Simulation summary

A neutral Nb vacancy (site 1 of 2) in TiNb2WAl12 [Cmm2] (48-atom cell) was studied in r2SCAN, where its mean radial displacement of the defect's first coordination shell (positive outward) equals -0.033 Å and its largest host-atom relaxation distance equals 0.131 Å.

Within r2SCAN, a neutral Sc-on-Sn antisite (7-fold site) in Sc2Ir3Sn2 [R3m] (28-atom cell) is found to have a mean radial displacement of the defect's first coordination shell (positive outward) of -0.014 Å and a largest host-atom relaxation distance of 0.027 Å.

The V_Hf[0] defect in HfNbCSn [P3̄m1, no. 164] (32-atom supercell) was studied in r2SCAN, where its mean radial displacement of the defect's first coordination shell (positive outward) equals 0.100 Å and its largest host-atom relaxation distance equals 0.100 Å.

Within r2SCAN, the Te_Ge[0] defect (site 1 of 5) in ordered Sn₀.₁₂₅Ge₀.₈₇₅Te [Pm, no. 6] (32-atom supercell) is found to have a mean radial displacement of the defect's first coordination shell (positive outward) of 0.143 Å and a largest host-atom relaxation distance of 0.285 Å.

The Ge_In[0] defect in ZnIn₂GeO₆ [C2/m, no. 12] (40-atom supercell) was studied in r2SCAN, where its mean radial displacement of the defect's first coordination shell (positive outward) equals -0.238 Å and its largest host-atom relaxation distance equals 0.493 Å.

The V_Nb[0] defect in intermetallic NbMo₇ [R3̄m, no. 166] (32-atom supercell) was studied in r2SCAN, where its mean radial displacement of the defect's first coordination shell (positive outward) equals -0.040 Å and its largest host-atom relaxation distance equals 0.090 Å.

The V_S[0] defect (site 1 of 7) in Mo₃ReS₇Te [Pm, no. 6] (24-atom supercell) was studied in rVV10, where its mean radial displacement of the defect's first coordination shell (positive outward) equals -0.022 Å and its largest host-atom relaxation distance equals 0.134 Å.

The Co_Ti[0] defect (next to 10 Al and 2 Co) in intermetallic Ti₃CoAl₈ [P2/m, no. 10] (24-atom supercell) was studied in r2SCAN, where its mean radial displacement of the defect's first coordination shell (positive outward) equals -0.055 Å and its largest host-atom relaxation distance equals 0.205 Å.

A neutral Ir vacancy (4-fold site) in SrIr2GaSn [P4/nmm] (30-atom cell) was studied in r2SCAN, where its mean radial displacement of the defect's first coordination shell (positive outward) equals -0.179 Å and its largest host-atom relaxation distance equals 0.199 Å.

The V_Se[0] defect (site 1 of 3) in Pb₈S₃Se₃Te₂ [Pm, no. 6] (32-atom supercell) was studied in r2SCAN (remark: doubtful: the cells may differ in a second way, such as a distortion that only some of them made, so their differences needn't come from the stated change), where its mean radial displacement of the defect's first coordination shell (positive outward) equals -0.106 Å and its largest host-atom relaxation distance equals 0.274 Å.

The V_Sb[0] defect in Rh₄Sn₃Sb (rhodium tin antimonide) [Pm, no. 6] (32-atom supercell) was studied in r2SCAN, where its mean radial displacement of the defect's first coordination shell (positive outward) equals 0.069 Å and its largest host-atom relaxation distance equals 0.124 Å.

The V_Ta[0] defect in intermetallic HfTaFe₄ [F4̄3m, no. 216] (24-atom supercell) was studied in r2SCAN, where its mean radial displacement of the defect's first coordination shell (positive outward) equals -0.019 Å and its largest host-atom relaxation distance equals 0.229 Å.

The Hg_Ca[0] defect in intermetallic CaHg₂ [P6/mmm, no. 191] (36-atom supercell) was studied in r2SCAN, where its mean radial displacement of the defect's first coordination shell (positive outward) equals 0.003 Å and its largest host-atom relaxation distance equals 0.104 Å.

The V_Na[0] defect in Na₃Ba₃PBi₂ [P31m, no. 157] (27-atom supercell) was studied in r2SCAN, where its mean radial displacement of the defect's first coordination shell (positive outward) equals -0.021 Å and its largest host-atom relaxation distance equals 0.199 Å.

The Al_As[0] defect (site 2 of 2) in ordered AlP₀.₂₅As₀.₇₅ [I4̄2m, no. 121] (64-atom supercell) was studied in r2SCAN, where its mean radial displacement of the defect's first coordination shell (positive outward) equals 0.109 Å and its largest host-atom relaxation distance equals 0.125 Å.

Within r2SCAN, the V_Si[0] defect (site 3 of 4) in ordered Ge₀.₇₅Si₀.₂₅ [Pm, no. 6] (64-atom supercell) is found to have a mean radial displacement of the defect's first coordination shell (positive outward) of -0.538 Å and a largest host-atom relaxation distance of 2.048 Å.

The V_S[0] defect in KAlS₂ (potassium aluminum sulfide) [C2/c, no. 15] (32-atom supercell) was studied in r2SCAN, where its mean radial displacement of the defect's first coordination shell (positive outward) equals -0.138 Å and its largest host-atom relaxation distance equals 0.226 Å.

Within PBEsol, the Si_V[0] defect in VNi₂Si₃ (vanadium nickel silicide) [P4̄m2, no. 115] (24-atom supercell) is found to have a mean radial displacement of the defect's first coordination shell (positive outward) of -0.034 Å and a largest host-atom relaxation distance of 0.061 Å.

Within r2SCAN, the V_O[0] defect (site 3 of 8) in MgCd₂Zn₅O₈ (magnesium cadmium zinc oxide) [Pm, no. 6] (32-atom supercell) is found to have a mean radial displacement of the defect's first coordination shell (positive outward) of -0.151 Å and a largest host-atom relaxation distance of 0.297 Å.

Within r2SCAN, a neutral In vacancy (next to 12 Cu and 4 In) in Cu8In3Sn [P3m1] (36-atom cell) is found to have a mean radial displacement of the defect's first coordination shell (positive outward) of -0.164 Å and a largest host-atom relaxation distance of 2.570 Å.

Within r2SCAN, the V_As[0] defect (site 4 of 6) in B₈PAs₆Sb [Cm, no. 8] (32-atom supercell) is found to have a mean radial displacement of the defect's first coordination shell (positive outward) of -0.101 Å and a largest host-atom relaxation distance of 0.674 Å.

The V_Pd[0] defect (site 1 of 4) in intermetallic TaPd₉Zn₂ [P4/mmm, no. 123] (48-atom supercell) was studied in r2SCAN, where its mean radial displacement of the defect's first coordination shell (positive outward) equals -0.066 Å and its largest host-atom relaxation distance equals 0.085 Å.

Within PBEsol, a neutral In vacancy (site 4 of 4) in In4NAs3 [P21] (32-atom cell) is found to have a mean radial displacement of the defect's first coordination shell (positive outward) of -0.320 Å and a largest host-atom relaxation distance of 0.703 Å.

A neutral Zn-on-Ti antisite (site 2 of 2) in Ti3Pt2PdZnIn2 [Amm2] (27-atom cell) was studied in r2SCAN, where its mean radial displacement of the defect's first coordination shell (positive outward) equals -0.002 Å and its largest host-atom relaxation distance equals 0.056 Å.